Simulation summary

Crystal  Case  Method  Remark  (0/-1) charge transition level above the VBM of 4H-SiC [eV]
Si DB (three C back bonds) with the DB atom replaced by Al near the interface of SiO2 on the (0001) and (000-1) faces of 4H-SiC  in the 4H-SiC, 0.8 Å away from interface 1 with SiO2, Si face (0001)  HSE06  one site in one model; one charge is only metastable; this method missed its lab check  3.62